First-principles data

Ca₂BiO₂(AsO₄) (space group Cmc2₁) by GGA-PBE => E_form -2.11 eV per atom
LiPbF3 (space group Pm-3m) by GGA-PBE => E_form -2.54 eV per atom
ZnW₃N₅ (space group Cm) by r²SCAN => E_form -0.48 eV per atom
ScTi2CuB5 (space group Cmcm) by r²SCAN => E_form -0.91 eV per atom
Li₂Ba₃Cd₂S₆ (space group R3̄m) by r2SCAN+rVV10 => E_form -1.66 eV per atom
BaBiO₂F (space group Cmcm) by r2SCANh => E_form -2.41 eV per atom
CuAu-type NaBi by r²SCAN => E_form -0.39 eV per atom [expt.: formation enthalpy = -15.6 kcal/mol (298 K)]
marcasite-type FeP2 (space group Pnnm) by r²SCAN => E_form -0.43 eV per atom [expt.: formation enthalpy = -46 kcal/mol (298 K)]
Sc₂OsCu (space group Fm3̄m) by r²SCAN => E_form -0.42 eV per atom
LaPdIn₂ (space group Cmcm) by r²SCAN => E_form -0.77 eV per atom
(SeCl₃)(ClO₄) (space group P3̄) by r2SCAN+D4 => E_form -0.14 eV per atom
K4CrAgAs2 (space group Pmma) by r²SCAN => E_form -0.40 eV per atom
RbB₂F₇ (space group C2) by r²SCAN => E_form -3.14 eV per atom
Sr2CoO2Br2 (space group I4/mmm) by r2SCAN+U+rVV10 => E_form -2.33 eV per atom
Ag₂ZnHfTe₄ (space group P4̄2m) by r²SCAN => E_form -0.53 eV per atom
NaTe (space group P21/c) by r2SCAN+rVV10 => E_form -0.83 eV per atom [expt.: NaTe (phase not stated): formation enthalpy = -173.3 kJ/mol, or -0.8981 eV/atom]
Tl₂Mn₃Se₄ (space group C2/m) by r²SCAN => E_form -0.78 eV per atom
CeNi₂P₂ (space group I4/mmm) by r²SCAN => E_form -1.07 eV per atom
CaVSiO5 (space group P21/c) by r²SCAN => E_form -3.06 eV per atom
ZrP2S6 (space group P42/m) by GGA-PBE => E_form -0.68 eV per atom
NbCo₂B (space group P2₁/c) by r²SCAN => E_form -0.38 eV per atom
Mg₅Tl (space group Cm) by r²SCAN => E_form 0.01 eV per atom
TiFeSi (space group P6̄2m), nonmagnetic calculation by GGA-PBE => E_form -0.71 eV per atom
LiPbH3 (space group Pm-3m) by r²SCAN => E_form 0.17 eV per atom